* GaV4Ge (P4/mmm), (001) biaxial strain, ε∥ = +2%, ε⊥ = 0: HSE computed band gap 0.00 eV
* Ti4CO (P2/m), on the lattice of Zr4CO: HSEsol density of states within about 0.2 eV of the Fermi level 0.608 states/eV per atom